When triclinic AgCu3Al4Se8 (silver copper aluminum selenide) (No. 1) is calculated with r2SCAN+rVV10, the formation energy from the elements is -0.72 eV/atom.